Computed values

copper silicide CuSi2 (space group P-3m1) / DFT-r2SCAN / theoretical density 4.01 g/cc / decomposition energy ΔEd (compound minus competing phases) 81 meV per atom / cohesive energy Ec 4.36 eV/atom / electronic DOS g(EF) 0.11 per eV per atom
zinc gallium oxide Zn11Ga2O14 (space group R3m), treated as non-magnetic / r²SCAN+U / theoretical density 5.79 g/cc